According to r²SCAN, LuAsO4 (Cmcm, orthorhombic) has an electronic permittivity of 3.17, a lowest optical vibration at Γ of 64 cm⁻¹ and a highest vibration at Γ, with the longitudinal shift of 940 cm⁻¹.

At the r²SCAN level, V2CP MAX phase shows a phonon-limited resistivity at 300 K of 19 μΩ cm.

According to HSE, LiInSe2 (R-3m) has a theoretical band gap of 1.6 eV. Experiment gives LiInSe2 (Pna21) a band gap of 2.83 eV (298 K).

At the HSE06+D3 level, In7Zr2Se6Cl9 (P-6) shows a theoretical least direct gap of 2.36 eV, a density of 4.24 g/cm³ and an energy above competing phases of 37 meV/atom.